DFT results

When Ag7Pb3 in C2/m, no. 12 is calculated with r2SCAN, the mean distance from the Pb site to its 12 nearest neighbours is 3.108 Å. When Fe7Pb in I4/mmm, no. 139 is calculated with r2SCAN (remark: doubtful: the cells may differ in a second way, such as a distortion that only some of them made, so their differences needn't come from the stated change), the mean distance from the Pb site to its 12 nearest neighbours is 2.769 Å.